Within r2SCAN+rVV10, (2×1)-reconstructed Ge(100) with OH/H-capped dimers (one of each per dimer, every OH on the same side of the row) after OH→F exchange of 0.8 per nm² (1.28 nm² surface cell) (remark: from a provisional projection) is found to have an ICOHP_avg,before of retained Ge–Ge back bonds for surface Ge that ends up bonded to 1 added F of -5.10 eV and a mean ICOHP of remaining germanium–germanium back bonds after the modification at surface Ge attached to 1 added F of -5.14 eV. fluorinated rutile GeO2(110), with 5.6 terminal F and 5.6 bridging F per nm², after adsorbing 3.7 HF per nm² (1.07 nm² cell) was studied in r2SCAN+rVV10 (remark: a rebuilt layer, which a real surface needn't reach; from a provisional projection; sensitive to the slab's thickness), where its initial-state average ICOHP of the back bonds to Ge left unbroken, for surface O that gains 1 added H neighbors equals -5.55 eV and its post-modification mean ICOHP of surviving back bonds to Ge at surface O bonded to 1 added H equals -5.51 eV.